Simulation summary

transition-state theory on r2SCAN+rVV10 predicts that one HF molecule in amorphous SiO2 with one OH group to six Si (modelled as Si36O75H6) (at one cell's bottleneck, in a ring of 13 Si and 13 O atoms, centred 2.08 Å from the nearest atom of the undisturbed glass, closest contact H to O 1.59 Å) (remark: not checked against measurements; the glass is a bond-switching model; may hold only below about 10^1 Pa; uncertain by an order of magnitude or more; a real film may be far more permeable) has a log10(P in mol/m/s/Pa) for the given cell, dilute-gas regime, 25 °C of -15.4.

transition-state theory on r2SCAN on r2SCAN+rVV10 geometries predicts that one N2 molecule in PSG with a cation fraction P/(P + Si) of 1/9 (model Si₃₂P₄O₇₄) (remark: not checked against measurements; the glass is a bond-switching model; uncertain by an order of magnitude or more; a real film may be far more permeable) has a median log10 gas permeability over 5 cells (mol·m⁻¹·s⁻¹·Pa⁻¹, dilute limit, 25 °C) of -34.2, a median log10 gas permeability over 5 cells (mol·m⁻¹·s⁻¹·Pa⁻¹, dilute limit, 200 °C) of -27.2, a median log10 gas permeability over 5 cells (mol·m⁻¹·s⁻¹·Pa⁻¹, dilute limit, 400 °C) of -23.6 and a median log10 gas permeability over 5 cells (mol·m⁻¹·s⁻¹·Pa⁻¹, dilute limit, 900 °C) of -19.8.

transition-state theory on r2SCAN+rVV10 gives one He atom in amorphous HfSiO4 (at one cell's bottleneck, in a ring of 2 Hf, 4 Si and 6 O atoms, centred 1.93 Å from the nearest atom of the undisturbed glass, closest contact He to O 2.18 Å) (remark: not checked against measurements; a learned potential made the glass; uncertain by an order of magnitude or more; a real film may be far more permeable) a log10(P in mol/m/s/Pa) for the given cell, dilute-gas regime, 25 °C of -22.1, a log10(P in mol/m/s/Pa) for the given cell, dilute-gas regime, 200 °C of -18.8, a log10(P in mol/m/s/Pa) for the given cell, dilute-gas regime, 400 °C of -17.2 and a log10(P in mol/m/s/Pa) for the given cell, dilute-gas regime, 900 °C of -15.4.

transition-state theory on r2SCAN on r2SCAN+rVV10 geometries predicts that one Xe atom in hydrogenated amorphous silicon carbonitride (a-SiCN:H, 39 at.% H, Si₃₆N₂₂C₂₈H₅₄ cell) (remark: not checked against measurements; the glass is a bond-switching model; uncertain by an order of magnitude or more; a real film may be far more permeable) has a median log10 gas permeability over 5 cells (mol·m⁻¹·s⁻¹·Pa⁻¹, dilute limit, 25 °C) of -45.3, a median log10 gas permeability over 5 cells (mol·m⁻¹·s⁻¹·Pa⁻¹, dilute limit, 200 °C) of -33.9 and a median log10 gas permeability over 5 cells (mol·m⁻¹·s⁻¹·Pa⁻¹, dilute limit, 400 °C) of -28.1.

transition-state theory on r2SCAN on r2SCAN+rVV10 geometries predicts that one Xe atom in low-density SiO₂ glass (remark: not checked against measurements; the glass is a bond-switching model; uncertain by an order of magnitude or more; a real film may be far more permeable; in some cells the top is approximate, as no saddle converged) has a median log10 gas permeability over 5 cells (mol·m⁻¹·s⁻¹·Pa⁻¹, dilute limit, 200 °C) of -22.2, a median log10 gas permeability over 5 cells (mol·m⁻¹·s⁻¹·Pa⁻¹, dilute limit, 400 °C) of -19.8 and a median log10 gas permeability over 5 cells (mol·m⁻¹·s⁻¹·Pa⁻¹, dilute limit, 900 °C) of -17.3.

transition-state theory on r2SCAN+rVV10 predicts that one HF molecule in Si₄₀O₄₀N₁₈C₁₀H₁₄ model of amorphous SiOCN with 11 at.% hydrogen (at one cell's bottleneck, in a ring of 12 Si, 1 C, 5 N and 6 O atoms, centred 2.33 Å from the nearest atom of the undisturbed glass, closest contact H to H 1.78 Å) (remark: not checked against measurements; the glass is a bond-switching model; may hold only below about 10^0 Pa; for the intact gas, which may also react with the glass; one of the path's saddles is unconfirmed, so the barrier may be too low; uncertain by an order of magnitude or more; a real film may be far more permeable) has a log10(P in mol/m/s/Pa) for the given cell, dilute-gas regime, 25 °C of -10.6.

transition-state theory on rev-vdW-DF2 on r2SCAN+rVV10 geometries gives one H2 molecule in vitreous GeS₂ (remark: not checked against measurements; a learned potential made the glass; uncertain by an order of magnitude or more; a real film may be far more permeable; in some cells the top is approximate, as no saddle converged, or one of the path's saddles is unconfirmed, so the barrier may be too low) a median log10 gas permeability over 5 cells (mol·m⁻¹·s⁻¹·Pa⁻¹, dilute limit, 25 °C) of -16.7, a median log10 gas permeability over 5 cells (mol·m⁻¹·s⁻¹·Pa⁻¹, dilute limit, 200 °C) of -15.2 and a median log10 gas permeability over 5 cells (mol·m⁻¹·s⁻¹·Pa⁻¹, dilute limit, 400 °C) of -14.5.

transition-state theory on r2SCAN+rVV10 gives one H2O molecule in amorphous porous organosilicate (SiCOH) with a 2:3 molar ratio of methyl groups to silicon (Si₂₇C₁₈O₄₅H₅₄ structural model) (at one cell's bottleneck, centred 1.65 Å from the nearest atom of the undisturbed glass, closest contact H to H 2.36 Å) (remark: this method missed its lab check on average over such films; the glass is a bond-switching model; may hold only below about 10^5 Pa; a lower path may be missing; uncertain by an order of magnitude or more; a real film may be far more permeable) a log10(P in mol/m/s/Pa) for the given cell, dilute-gas regime, 25 °C of -11.2.

transition-state theory on r2SCAN+rVV10 predicts that one N2 molecule in SiCO glass without hydrogen (carbon content 9 at.%, represented by Si₄₂C₁₀O₆₄) (at one cell's bottleneck, in a ring of 10 Si, 1 C and 9 O atoms, centred 2.35 Å from the nearest atom of the undisturbed glass, closest contact N to O 2.56 Å) (remark: not checked against measurements; the glass is a bond-switching model; for the intact gas, which may also react with the glass; uncertain by an order of magnitude or more; a real film may be far more permeable) has a log10(P in mol/m/s/Pa) for the given cell, dilute-gas regime, 25 °C of -26.3, a log10(P in mol/m/s/Pa) for the given cell, dilute-gas regime, 200 °C of -22.1, a log10(P in mol/m/s/Pa) for the given cell, dilute-gas regime, 400 °C of -19.9 and a log10(P in mol/m/s/Pa) for the given cell, dilute-gas regime, 900 °C of -17.6.

transition-state theory on r2SCAN+rVV10 gives one HF molecule in FSG dielectric (SiOF) with [F] = 7 at.% (Si₃₆F₈O₆₈) (at one cell's bottleneck, in a ring of 13 Si and 13 O atoms, centred 2.34 Å from the nearest atom of the undisturbed glass, closest contact H to O 1.80 Å) (remark: not checked against measurements; the glass is a bond-switching model; may hold only below about 10^4 Pa; uncertain by an order of magnitude or more; a real film may be far more permeable) a log10(P in mol/m/s/Pa) for the given cell, dilute-gas regime, 25 °C of -11.5.

transition-state theory on r2SCAN+rVV10 gives one Ar atom in vitreous TiO₂ (remark: not checked against measurements; a learned potential made the glass; uncertain by an order of magnitude or more; a real film may be far more permeable; in some cells the gas only turns or shifts at the saddle, or the barrier is only a lower bound for its path, or a lower path may be missing, or what the saddle joins is unconfirmed, or the top is approximate, as no saddle converged) a median log10 gas permeability over 5 cells (mol·m⁻¹·s⁻¹·Pa⁻¹, dilute limit, 25 °C) of -82.2, a median log10 gas permeability over 5 cells (mol·m⁻¹·s⁻¹·Pa⁻¹, dilute limit, 200 °C) of -57.0 and a median log10 gas permeability over 5 cells (mol·m⁻¹·s⁻¹·Pa⁻¹, dilute limit, 400 °C) of -44.3.

transition-state theory on r2SCAN+rVV10 gives one HF molecule in amorphous SiN:H network in which H makes up 20% of the atoms (Si₄₄N₆₂H₂₆ cell) (at one cell's bottleneck, in a ring of 8 Si and 8 N atoms, centred 1.42 Å from the nearest atom of the undisturbed glass, closest contact H to N 1.31 Å) (remark: not checked against measurements; the glass is a bond-switching model; for the intact gas, which may also react with the glass; one of the path's saddles is unconfirmed, so the barrier may be too low; uncertain by an order of magnitude or more; a real film may be far more permeable) a log10(P in mol/m/s/Pa) for the given cell, dilute-gas regime, 200 °C of -17.6 and a log10(P in mol/m/s/Pa) for the given cell, dilute-gas regime, 400 °C of -17.0.

transition-state theory on r2SCAN+rVV10 gives one HCl molecule in B- and P-doped silica glass with B:P:Si = 3:2:14 (simulated as Si₂₈B₆P₄O₇₅) (at one cell's bottleneck, in a ring of 8 Si, 2 B, 1 P and 11 O atoms, centred 1.31 Å from the nearest atom of the undisturbed glass, closest contact H to O 2.19 Å) (remark: not checked against measurements; the glass is a bond-switching model; for the intact gas, which may also react with the glass; uncertain by an order of magnitude or more; a real film may be far more permeable) a log10(P in mol/m/s/Pa) for the given cell, dilute-gas regime, 200 °C of -28.8, a log10(P in mol/m/s/Pa) for the given cell, dilute-gas regime, 400 °C of -24.6 and a log10(P in mol/m/s/Pa) for the given cell, dilute-gas regime, 900 °C of -20.2.

transition-state theory on r2SCAN on r2SCAN+rVV10 geometries gives one CO molecule in hydrogenated amorphous silicon (a-Si:H) containing 10% hydrogen (H₁₂Si₁₀₈ supercell) (remark: not checked against measurements; a learned potential made the glass; for the intact gas, which may also react with the glass; may be too low, as a cell with no path isn't counted; uncertain by an order of magnitude or more; a real film may be far more permeable; in some cells the gas is partly an ion, which semilocal DFT favours) a median log10 gas permeability over 2 cells (mol·m⁻¹·s⁻¹·Pa⁻¹, dilute limit, 25 °C) of -52.1, a median log10 gas permeability over 2 cells (mol·m⁻¹·s⁻¹·Pa⁻¹, dilute limit, 200 °C) of -38.6 and a median log10 gas permeability over 2 cells (mol·m⁻¹·s⁻¹·Pa⁻¹, dilute limit, 400 °C) of -31.7.

transition-state theory on r2SCAN+rVV10 gives one CH4 molecule in amorphous organosilicate dielectric (SiCOH) containing one -CH3 group per silicon atom (simulated as Si₂₂C₂₂O₃₃H₆₆) (at one cell's bottleneck, centred 1.76 Å from the nearest atom of the undisturbed glass, closest contact H to H 2.08 Å) (remark: not checked against measurements; the glass is a bond-switching model; the gas only turns or shifts at the saddle; a lower path may be missing; the top is approximate, as no saddle converged; uncertain by an order of magnitude or more; a real film may be far more permeable) a log10(P in mol/m/s/Pa) for the given cell, dilute-gas regime, 25 °C of -24.9, a log10(P in mol/m/s/Pa) for the given cell, dilute-gas regime, 200 °C of -21.2 and a log10(P in mol/m/s/Pa) for the given cell, dilute-gas regime, 400 °C of -19.1.

transition-state theory on r2SCAN+rVV10 gives one NO molecule in Si₃₂C₁₆O₄₈H₃₂ supercell representing OSG (SiCOH) with one CH₂ bridge per three oxygen bridges (remark: not checked against measurements; the glass is a bond-switching model; the search can miss sites where the gas takes an electron or reacts; uncertain by an order of magnitude or more; a real film may be far more permeable) a median log10 gas permeability over 5 cells (mol·m⁻¹·s⁻¹·Pa⁻¹, dilute limit, 25 °C) of -21.2, a median log10 gas permeability over 5 cells (mol·m⁻¹·s⁻¹·Pa⁻¹, dilute limit, 200 °C) of -18.9 and a median log10 gas permeability over 5 cells (mol·m⁻¹·s⁻¹·Pa⁻¹, dilute limit, 400 °C) of -17.7.